First-principles data

monoclinic ordered Ta0.5Nb0.5Cl4 [C2, monoclinic] | r2SCAN meta-GGA (remark: doubtful: it includes the strain energy of another functional's geometry) | energy of mixing ΔE_mix (reference states: NbCl4 and TaCl4, both in space group C2/m): -2.871 meV atom⁻¹